Simulation summary

At the optB88-vdW//rev-vdW-DF2 level, Co(N,N,N',N'-tetramethylethylenediamine)Cl2* + Zn* → Co(N,N,N',N'-tetramethylethylenediamine)Cl* + ZnCl* on Co(0001) (tmeda: tetramethylethylenediamine) (remark: this method puts whole depositions too far uphill; a bond is so stretched that an adsorbate may be little more than its pieces; a pose with a barely broken bond is lower) shows a reaction energy for separately adsorbed reactants and products of 0.23 eV.
According to DFT (r2SCAN), Al3 Sc1 (Pm-3m, #221) (L1_2 structure, uniaxial strain normal to (111), lateral lattice fixed) has a minimum eigenvalue of the acoustic tensor at 15% tensile strain of 14.7 GPa.
According to hybrid DFT (HSE06), the Ga_Al–Ca_Al center in sapphire (Al2O3) (charge 0, spin 1/2, about C1 symmetry, nucleus: Al with 6 O at 1.85 to 1.97 Å, 1.87 Å from the atom with the most spin) (remark: the isotropic part lacks core polarization) has a principal ²⁷Al hyperfine coupling of smallest magnitude of -12.6 MHz, an intermediate-magnitude principal component of A(²⁷Al) of -14.7 MHz and a ²⁷Al principal hyperfine constant A_ii (largest in magnitude) of -15.3 MHz.
At the DFT (r2SCAN) level, an Al vacancy near the interface of SiO2 on the polar faces of Al0.25Ga0.75N (5.8 Å into the Al0.25Ga0.75N from interface 1, the metal face, (0001), of Al0.25Ga0.75N against SiO2, at a site bonded to 4 N, Fermi level at the VBM of Al0.25Ga0.75N, against fcc Al) (remark: one site in one model; not converged with the cell's size; not checked against measurements) shows a defect formation energy E_f for q = -2 of 11.84 eV.
According to harmonic transition-state theory on optB88-vdW//rev-vdW-DF2, the surface reaction HCOOH_ads → CHOH_ads + O_ads on Ru(10-15) with 5.9 × 10¹⁴ cm⁻² of preadsorbed C2H5 (supercell area of 1.35 nm²) (remark: the same calculation in rev-vdW-DF2 missed its lab check on clean surfaces' barriers; the layer rearranges into a higher form than its reference, and a lower one may exist; the layer has a lower arrangement that the search missed; the search may have missed a lower arrangement of the layer) has a base-10 logarithm of the forward reaction rate constant in s⁻¹ at 200 °C of 1.6, a base-10 logarithm of the forward reaction rate constant in s⁻¹ at 300 °C of 3.5 and a base-10 logarithm of the forward reaction rate constant in s⁻¹ at 400 °C of 4.8.
According to DFT (r2SCAN), the Sn_Si–C_Si center in alpha-quartz SiO2 (charge-state-specific ground-state geometry) (remark: the supercell may bias an open shell's anisotropy; not checked against measurements) has a sensitivity of the defect formation energy to biaxial tensile strain in the (001) plane, charge state +1, electron chemical potential at the VBM of 25 meV/%, a strain derivative of the defect formation energy for uniaxial stress along [100] (tensile strain positive), charge state +1, E_F at the VBM, minimum over defect orientations of -33 meV/% and a maximum strain derivative of the defect formation energy over orientations, uniaxial tension along [100], charge state +1, Fermi level at the VBM of 82 meV/%.
According to hybrid DFT (HSE06), W on Hf's site next to interstitial H in monoclinic HfO2 (P21/c) (net spin 2 μB at charge -1 and 1 μB at charge -2, in a metastable form at charge -2) (remark: such values missed their lab check) has a lattice relaxation energy in charge state -1, starting from the relaxed structure of charge state -2 of 1.22 eV, a S (q = -1, from the q = -2 geometry) of 40, a ħΩ (charge -1, -1/-2 configuration coordinate) of 25 meV and a ħΩ (charge -2, -1/-2 configuration coordinate) of 23 meV.
At the r2SCAN+rVV10 level, a shorted capacitor of wurtzite Al0.75Y0.25N (0001) between N-ended HfN(111) electrodes (8 cation planes thick, ordered alloy with zigzag chains of the rarer cation, rock-salt HfN strained to fit the film, abrupt single-domain model) (remark: not checked against measurements; an electrode reconstructed) shows an out-of-plane E-field in the film (negative if depolarizing) of -4.4 MV/cm.